Crystal; Case; Functional; Remark; Result
a-Al₂O₃ slab with 7.2 surface OH per nm²; "tricarbonyl(cycloheptatriene)molybdenum adsorbed on a full inhibitor layer of aniline (bound by aniline + OH* → C6H6N* + H2O; 4.5 per nm²), 10 Pa gas pressure, 1.11 nm² cell"; transition-state theory on rev-vdW-DF2//r2SCAN+rVV10; "not checked against measurements; one patch of a glass that a learned potential made; the slab has a lower form; with estimated vibrations"; base-10 logarithm of the equilibrium fractional coverage of the intact adsorbate at 250 °C, without reactions -9.9
dried non-crystalline SiO₂ featuring exposed, strained Si sites and free OH groups at an areal density of 1.4 nm⁻²; "tricarbonyl(trimethylenemethane)ruthenium adsorbed on a full inhibitor layer of aniline (bound by aniline → C6H6N* + H*; 1.4 per nm²), 10 Pa gas pressure, 1.45 nm² cell"; transition-state theory on optB88-vdW//r2SCAN+rVV10; "not checked against measurements; one patch of a glass that a learned potential made; the slab has a lower form; with estimated vibrations"; base-10 logarithm of the equilibrium fractional coverage of the intact adsorbate at 250 °C, without reactions -6.2
bare amorphous HfO₂ substrate; MoOCl4 adsorbed, 10 Pa gas pressure, 1.19 nm² cell; transition-state theory on ωB97M-V//r2SCAN+rVV10; "not checked against measurements; one patch of a glass that a learned potential made; the adsorbed molecule has a nearly broken bond"; base-10 logarithm of the equilibrium fractional coverage of the intact adsorbate at 250 °C, without reactions 0.0
amorphous WO3 with 4.1 OH per nm² (a model of tungsten's native oxide); (dimethylamino)trimethylsilane adsorbed, 1.46 nm² cell, gas at 10 Pa; transition-state theory on HSE06-D3(BJ)//r2SCAN+rVV10; "not checked against measurements; one patch of a glass that a learned potential made"; base-10 logarithm of the equilibrium fractional coverage of the intact adsorbate at 250 °C, without reactions -10.6
bare Mo(110); "MoOF4 adsorbed on a full inhibitor layer of (dimethylamino)trimethylsilane (bound by SiMe3(NMe2) → SiC5H14N* + ½ H2; 2.0 per nm²), 1.54 nm² cell, gas at 10 Pa"; transition-state theory on rev-vdW-DF2//r2SCAN+rVV10; "not checked against measurements; the inhibitors move aside, over an unknown barrier; with estimated vibrations"; base-10 logarithm of the equilibrium fractional coverage of the intact adsorbate at 400 °C, without reactions 0.0
bare TiN(100); MoOF4 adsorbed, 1.16 nm² cell, gas at 10 Pa; transition-state theory on rev-vdW-DF2//r2SCAN+rVV10; not checked against measurements; base-10 logarithm of the equilibrium fractional coverage of the intact adsorbate at 250 °C, without reactions 0.0
bare Ru(0001); "RuO4 adsorbed on a full inhibitor layer of 1,2,4-triazole (bound by triazole → C2H3N3*; 3.8 per nm²), less one molecule per cell,, 1.57 nm² cell, gas at 10 Pa"; transition-state theory on r2SCAN+rVV10; "not checked against measurements; with estimated vibrations"; base-10 logarithm of the equilibrium fractional coverage of the intact adsorbate at 250 °C, without reactions 0.0
clean W(110) surface; "SiH3(NSi2H6) adsorbed on a full inhibitor layer of (dimethylamino)trimethylsilane (bound by SiMe3(NMe2) → SiC5H14N* + ½ H2; 2.0 per nm²), 10 Pa gas pressure, 1.48 nm² cell"; transition-state theory on rev-vdW-DF2//r2SCAN+rVV10; "not checked against measurements; the inhibitors move aside, over an unknown barrier; with estimated vibrations"; base-10 logarithm of the equilibrium fractional coverage of the intact adsorbate at 250 °C, without reactions 0.0